First-principles data

NbTiS4 (P-6m2), neutral Nb-on-Ti antisite, 24-atom cell, from the pure elements
functional: LAK
remark: doubtful: it includes the strain energy of another functional's geometry
formation energy E_f: 0.75 eV

spinel zinc gallium oxide, neutral V_{O}, relative to the pure elements, supercell of 28 atoms
functional: DFT (PBEsol)
formation energy E_f: 4.98 eV

Pb2SSe (R-3m), neutral Se vacancy, 28-atom cell, from the pure elements
functional: DFT-LDA
formation energy E_f: 2.24 eV

NbW3S7Se (P3m1, #156), neutral V_{S} (site 7 of 7), relative to the pure elements, supercell of 36 atoms
functional: optB88-vdW
remark: doubtful: it includes the strain energy of another functional's geometry
formation energy E_f: 3.12 eV

Ca2ZnN2 (I4/mmm), neutral Zn vacancy, 25-atom cell, from the pure elements
functional: SCAN
remark: doubtful: it includes the strain energy of another functional's geometry
formation energy E_f: 3.57 eV

ScInN2 (P2/m), neutral Sc-on-In antisite (site 2 of 2), 24-atom cell, from the pure elements
functional: DFT (PBEsol)
formation energy E_f: -4.37 eV

Ga5AlAs6 (P3m1, #156), neutral V_{Ga} (site 2 of 5), relative to the pure elements, supercell of 36 atoms
functional: DFT (PBE)
remark: doubtful
formation energy E_f: 3.21 eV

Al3BN4 (Cmc21), neutral Cu interstitial, 32-atom cell, from the pure elements
functional: DFT (r2SCAN)
formation energy E_f: 6.61 eV

Cd3SeTe2 (I-4m2, #119), neutral V_{Cd} (next to 4 Te), relative to the pure elements, supercell of 30 atoms
functional: DFT (PBEsol)
formation energy E_f: 2.54 eV

Ca6HfO8 (Fm-3m, #225), neutral O_{i}, relative to the pure elements, supercell of 30 atoms
functional: MACE-MPA-0 (machine-learned potential)
formation energy E_f: 0.80 eV

diamond-cubic germanium, neutral Ge_{i}, relative to the pure elements, supercell of 32 atoms
functional: PET-MAD-S 1.6 (machine-learned potential)
formation energy E_f: 3.87 eV

ScAuGe (P6_3mc, #186), neutral Ge_{Au}, relative to the pure elements, supercell of 36 atoms
functional: DFT (r2SCAN)
remark: doubtful: it includes the strain energy of another functional's geometry
formation energy E_f: 2.24 eV

ordered Sb2Se0.5Te2.5 (P-1, #2), neutral V_{Te} (site 1 of 3), relative to the pure elements, supercell of 30 atoms
functional: r2SCAN+D3(BJ)
formation energy E_f: 1.50 eV

SnSi5Ge6 (Pm, #6), neutral V_{Si} (site 5 of 5), relative to the pure elements, supercell of 24 atoms
functional: DFT (PBE)
remark: doubtful
formation energy E_f: 2.02 eV

HfZr2S6, neutral V_{S} (next to 1 Hf and 2 Zr) in a sheet, relative to the pure elements, supercell of 27 atoms
functional: PET-MAD-S 1.6 (machine-learned potential)
formation energy E_f: 2.82 eV

TaWS3Te (P3m1, #156), neutral V_{W}, relative to the pure elements, supercell of 24 atoms
functional: optB88-vdW
formation energy E_f: 2.66 eV

gamma-HAlO2 (Cmc2_1, #36), neutral V_{H}, relative to the pure elements, supercell of 32 atoms
functional: vdW-DF-C09
remark: doubtful: it includes the strain energy of another functional's geometry
formation energy E_f: 3.21 eV

ScGa2AlO6 (Cm), neutral O vacancy (next to 1 Ga), 30-atom cell, from the pure elements
functional: DFT (PBE)
formation energy E_f: 4.49 eV

Ga5AlAs4Sb2 (P1, #1), neutral V_{As} (site 2 of 4), relative to the pure elements, supercell of 24 atoms
functional: DFT-LDA
formation energy E_f: 2.49 eV

GeSi3O8 (Cmmm), neutral Si vacancy (site 1 of 2), 24-atom cell, from the pure elements
functional: DFT (PBEsol)
remark: doubtful: it includes the strain energy of another functional's geometry
formation energy E_f: 13.80 eV

CdZn4S4Se (Cm), neutral Zn vacancy (site 1 of 4), 30-atom cell, from the pure elements
functional: DFT (PBE)
formation energy E_f: 3.34 eV

rhombohedral elemental antimony, neutral C_{i}, relative to the pure elements, supercell of 32 atoms
functional: DFT (PBEsol)
formation energy E_f: 3.68 eV

YScInN3 (P3m1, #156), neutral V_{Sc}, relative to the pure elements, supercell of 24 atoms
functional: DFT (PBEsol)
formation energy E_f: 9.43 eV

BiTaN2S (P-6m2, #187), neutral V_{S} (6-fold site), relative to the pure elements, supercell of 30 atoms
functional: SevenNet-l3i5 (machine-learned potential)
formation energy E_f: 0.77 eV

MgGeNSb (P3m1), neutral N interstitial, 36-atom cell, from the pure elements
functional: PET-OMAD-S (machine-learned potential)
formation energy E_f: 1.04 eV

ordered In0.5Ga0.5Te (R-3m, #166), neutral V_{Ga}, relative to the pure elements, supercell of 28 atoms
functional: DFT-LDA
formation energy E_f: 0.24 eV

Ti6Ni7Ga16 (Fm-3m, #225), neutral Ni_{i}, relative to the pure elements, supercell of 29 atoms
functional: optB88-vdW
remark: doubtful: it includes the strain energy of another functional's geometry
formation energy E_f: -0.76 eV

ordered NbS0.5Se1.5 (P-6m2, #187), neutral S_{Se} (site 1 of 3), relative to the pure elements, supercell of 36 atoms
functional: DFT (r2SCAN)
remark: doubtful: it includes the strain energy of another functional's geometry
formation energy E_f: -0.42 eV

Ti2HfCN2 (P3m1, #156), neutral V_{Hf}, relative to the pure elements, supercell of 24 atoms
functional: DFT (r2SCAN)
formation energy E_f: 4.92 eV

WSiC2 (P6_3mc, #186), neutral V_{W}, relative to the pure elements, supercell of 32 atoms
functional: AM05
remark: doubtful: it includes the strain energy of another functional's geometry
formation energy E_f: 2.60 eV

ordered Hg0.25Zn0.75S (P-4m2, #115), neutral V_{Zn} (site 1 of 2), biaxial ε_∥ = +1.2%, (001) plane in the ordered lattice's basis, cell size 32 atoms, μ_i at pure-element values
functional: SevenNet-l3i5+D3(BJ) (machine-learned potential)
formation energy E_f: 3.28 eV

SnPb3Se4 (Pm-3m, #221), neutral Sn_{Se} (next to 4 Pb and 2 Sn), relative to the pure elements, supercell of 32 atoms
functional: RPBE
formation energy E_f: 2.56 eV